Computed values

Compound, Space group, System, Functional, Result
(010) WHf3C4 surface, C2/m, thickness t = 4.8 Å, PBEsol, DOS within ~0.2 eV of EF 0.431 states/eV per atom
Ta4NbW, P4/mmm, -, PBEsol+DMFT, largest persistent d-electron local moment in the paramagnet 0.145 μB; maximum short-time (τ = 0) d-shell moment 1.728 μB; effective mass enhancement 1.021
Cu4MnSc5, P4/mmm, -, HISS, theoretical band-gap energy 0.00 eV
HfFeP, Pnma, "(100) surface, 6.2 Å film", PBEsol+DMFT, largest persistent d-electron local moment in the paramagnet 0.280 μB; maximum short-time (τ = 0) d-shell moment 1.731 μB